Simulation summary

Formula & Symmetry & Case & Theory & Remark & Result \\
\hline
CF2O adsorbed on Ir(100) & - & - & optB88-vdW//rev-vdW-DF2 & the same calculation in rev-vdW-DF2 missed its lab check on binding energies & Gibbs adsorption energy within the harmonic approximation at 200 °C and 10 Pa 0.56 eV; Gibbs adsorption energy within the harmonic approximation at 300 °C and 10 Pa 0.82 eV; Gibbs adsorption energy within the harmonic approximation at 400 °C and 10 Pa 1.07 eV \\
(V_N + H) near the interface of polar-oriented Al0.25Ga0.75N with overlying Si3N4 & - & 1.4 Å into the amorphous Si3N4 from interface 2, the N face, (000-1), of Al0.25Ga0.75N against Si3N4 & HSE06 hybrid DFT & one site in one model; shallow levels aren't counted; the passivant doesn't stay bonded at the defect; its depth differs with its charge & equilibrium charge state with E_F = E_VBM of Al0.25Ga0.75N 2 e; thermodynamically stable charge state at E_F = E_CBM in Al0.25Ga0.75N 0.00 e \\
the reaction CH* → C* + H* on Si-terminated tetragonal WSi2(112) precovered with 12.1 O per nm² & - & 1.24 nm² cell & rev-vdW-DF2 & not checked against measurements; the surface itself rearranges; the layer rearranges into a higher form than its reference, and a lower one may exist; may include a further rebuilding of the surface & ΔE of reaction with adsorbates at infinite separation 0.69 eV \\
monoclinic ordered Sc0.125Al0.875N & No. 8 & Bi incorporated on the Sc sublattice, an ordered alloy, with the pure elements as reservoirs & r²SCAN with HSE06 band edges & not checked against measurements & defect formation energy E^f for a mid-gap Fermi level 7.47 eV; lowest-formation-energy charge state at midgap 1 e \\
monoclinic (P21/c) HfO2 with Mg on 6.25% of the cation sites and compensating vacancies on 3.12% of the O sites & - & clamped to the polar phase's (001) plane at -2% biaxial strain, in its own lowest orientation, one quasi-random Hf30Mg2O62 cell & DFT-LDA & not checked against measurements & relative energy with respect to the ferroelectric Pca2_1 film -38.4 meV per formula unit \\
HfZrO4 & Pc & Sc on Hf's site next to Sc on Hf's site, polar orthorhombic phase, Hf and Zr in alternate (001) planes, charge -1, spin 1/2, about C1 symmetry, nucleus: O with 2 Zr at 2.04 to 2.14 Å and 1 Hf at 2.15 Å, 2.77 Å from the atom with the most spin & HSE06 hybrid DFT & this charge is never the stable one & ¹⁷O isotropic hyperfine coupling constant -5.37 MHz; anisotropic ¹⁷O hyperfine coupling constant b (A∥ = a + 2b) -4.42 MHz; ¹⁷O C_Q 2.15 MHz; EFG asymmetry parameter η 0.79; Voronoi atomic spin population ρ 0.023 electrons; s-orbital spin population in the atom's PAW sphere 0.001 electrons \\
near-interface H_i at the In0.5Ga0.5As(110)/Al2O3 interface & - & 0.1 Å into the In0.5Ga0.5As from interface 2, the lower (110) face of In0.5Ga0.5As against Al2O3, bonded to 1 As at charge +1, bonded to 1 Ga at charge -1 & HISS & one site in one model; shallow levels aren't counted; its depth differs with its charge & equilibrium charge state with E_F = E_VBM of In0.5Ga0.5As 1 e; thermodynamically stable charge state at E_F = E_CBM in In0.5Ga0.5As -1 e \\
1-dimethylamino-2-propoxide ligand loss from AlH2(dmap)* on Al-terminated NiAl(100), leaving AlH2* and dmap* on the surface & - & dmap: 1-dimethylamino-2-propoxide & RPBE//rev-vdW-DF2 & this method puts whole depositions too far uphill & ΔE of reaction with adsorbates at infinite separation 0.39 eV \\
α-Al2O3 & R-3c & Hf on Al's site next to interstitial O, charge +2, spin 1/2, about C1 symmetry, nucleus: O with 1 O at 1.35 Å and 3 Al at 1.90 to 2.14 Å, 1.35 Å from the atom with the most spin & r²SCAN on HSE06 geometries & in a test radical the isotropic part was over 25% off the all-electron value & ¹⁷O isotropic hyperfine coupling constant -19.7 MHz; anisotropic ¹⁷O hyperfine coupling constant b (A∥ = a + 2b) -27.7 MHz \\
bare monoclinic HfO2(-111) & - & ordered monolayer of the phosphonic acid C7H9O3P (R-PO(OH)2 → RPO3H* + H*, R = benzyl, H* on a surface anion), 4.58 molecules per nm², 2 per cell & rev-vdW-DF2 & this kind of calculation missed its lab check; a proton has passed between the heads, so the equation gives their average form & height of the monolayer's topmost atom above that of the uncoated surface, excluding hydrogen atoms 7.6 Å \\
m-ZrO2 & - & C-Sr pair (C_O–Sr_Zr), in its lowest form at each charge & r2SCAN meta-GGA & its two charges lie on unlike sites or axes; not checked against measurements & (0/-1) acceptor level above the valence band 2.49 eV; pressure coefficient of the (0/-1) transition level relative to the valence band maximum 28 meV/GPa; pressure dependence of the (0/-1) level depth below E_C, d(E_C − E_T)/dP -27 meV/GPa \\
hexagonal La2O3 & No. 164 & C incorporated on the O sublattice, net spin 1 μB at charge +1 and 2 μB at charge 0, in a metastable form at charge +1 & r2SCAN meta-GGA & one charge is never the lowest (negative U); a lower electronic state was found; the host also self-traps holes; such energies were too low in their lab check & vertical transition energy for radiative hole capture, initial charge state 0 0.53 eV; vertical photoionisation energy for hole release from charge state +1 1.91 eV \\
the reaction acac* → CH3C(O)CHC(CH2)O* + H* on Al/Cu-terminated η2-CuAl(001) (axes b < c < a) & - & acac: acetylacetonate & harmonic transition-state theory on rev-vdW-DF2 & this method missed its lab check on barriers & base-10 logarithm of the forward reaction rate constant in s⁻¹ at 200 °C 5.1; base-10 logarithm of the forward reaction rate constant in s⁻¹ at 300 °C 6.2; base-10 logarithm of the forward reaction rate constant in s⁻¹ at 400 °C 6.9; log10(k_rev/s⁻¹) at 300 °C, per site at unit coverages 2.8 \\
Al on In's site near the interface of amorphous Al2O3 on amorphous In3GaZn2O8 & - & 2.3 Å into the amorphous In3GaZn2O8 from interface 1, at a site bonded to 5 O & HISS & one site in one model; involves a charge at which the stack's own anions bond to each other; the same calculation in HSE06 missed its lab check & +2/0 CTL referenced to the VBM of amorphous In3GaZn2O8 1.53 eV \\
Ti at the bcc W Σ5 (210)[001] symmetric tilt GB & - & one solute atom per 0.90 nm² & r2SCAN meta-GGA & this method missed its lab check & solute segregation energy to the lowest-energy site from a substitutional site in bulk W (negative if bound) -0.09 eV \\
EtSH adsorbed on bare Ru(10-10) & - & coverage 1.09 per nm², intact & r²SCAN+rVV10 & at best metastable, as a reacted form is lower in r2SCAN+rVV10 & net Bader charge of the adsorbate 0.02 e; ΔWF on adsorption -1.06 eV \\
amorphous In-Ga-Zn oxide (In:Ga:Zn = 2:1:3) & - & Zn atom (bonded to 4 O; 3.79 Å from the defect) at an O vacancy (charge 0; the missing O was bonded to 1 In, 1 Ga and 2 Zn; nearest metals Zn at 1.6 Å, Zn at 1.6 Å, In at 2.0 Å, Ga at 2.3 Å and Zn at 3.3 Å) & r2SCAN meta-GGA & not checked against measurements; a learned potential made the glass; with the core hole its sign may differ & ΔE_B(Zn 1s, initial state) with respect to the pristine-film Zn average 0.32 eV; initial-state Zn 1s core-level binding energy shift relative to the same atom in the defect-free structure 0.06 eV \\
a single W adatom on two layers of pseudomorphic Pd on Mo(110) & - & - & r²SCAN+rVV10 & a lower site may have been missed; the adatom is metastable, as it's lower once it enters or rearranges the surface; the adatom is partly embedded, or the surface buckles under it; the added element's arrangement is assumed & energy change on swapping places with a surface atom -1.225 eV \\
P on Si's site near the interface of SiO2 on Si(001) & - & 2.7 Å into the Si from interface 1 & HSE06 hybrid DFT & one site in one model; includes a wider rearrangement of the stack; this method missed its lab check & thermodynamic charge-state transition energy (+1/0) from the top of the silicon valence band 0.60 eV \\
amorphous indium-gallium oxide (1:1 In:Ga) & - & Ga atom (bonded to 4 O; 3.71 Å from the defect) at two interstitial H from a split H2 (charge 0; as one H on metal and a hydroxyl; the metals nearest to either H are In at 1.8 Å, Ga at 2.3 Å, In at 2.7 Å, In at 2.7 Å and In at 2.8 Å) & HSE06 on r²SCAN geometries & such values missed their lab check; a learned potential made the glass & ⁷¹Ga QCC (C_Q) 18.6 MHz \\
Mn_Al at the 180° domain wall parallel to (11-20) in hexagonal wurtzite AlN & - & the armchair inversion boundary, charge -1, one defect per 107 Å² of wall & r²SCAN+rVV10 & not checked against measurements; uncorrected for its images' field, which can attract the wall & defect binding energy at the domain wall, where positive values favor binding 0.020 eV; absolute difference in defect energy between the two domains 0.000 eV \\
α-AlF3 & R-3c & Se on F's site, in the growth that favours it most, with chemical potentials relative to the elements of 0 eV for Se and -4.33 eV for F & r²SCAN with HSE06 band edges & an unsure finite-size correction; not checked against measurements & defect formation energy at the valence band maximum (q = +5) -8.50 eV; defect formation energy at the valence band maximum (q = +4) -8.09 eV; defect formation energy at the valence band maximum (q = +3) -6.96 eV; defect formation energy at the valence band maximum (q = +2) -3.59 eV \\
cubic AuAl2 & No. 225 & freestanding (100) thin film (t = 1.7 nm), 11 atomic layers, both faces Al-terminated & r2SCAN meta-GGA & this method missed its lab check on elements' work functions & electron work function 4.40 eV \\
interstitial O near the interface of amorphous ZrO2 on amorphous Al2O3 & - & 4.9 Å into the amorphous Al2O3 from interface 1, bonded to 2 Al + 1 O at charge +2, bonded to 4 Al at charge -2 & HSE06 hybrid DFT & one site in one model; includes a wider rearrangement of the stack; not converged with the cell's size; this method missed its lab check & Hubbard U of the defect level, U_eff, with q = 0 as the middle charge state 1.20 eV; Hubbard U of the defect level, U_eff, with q = -1 as the middle charge state -0.57 eV \\